Crystal & System & Method & Remark & Total energy (enthalpy under pressure) referenced to AbA BcB stacking [meV per unit cell] & Interlayer distance between facing atomic planes [Å] \\
\hline
bilayer of MoSSe (S-Mo-Se from the bottom) on MoSSe (Se-Mo-S from the bottom) in AbA AbA stacking & 8 GPa pressure applied perpendicular to the layers, first letter is the lowest site, anion sites in capitals & optB86b-vdW & not checked against measurements; sensitive to the choice of valence shells & 344.19 & 3.096 \\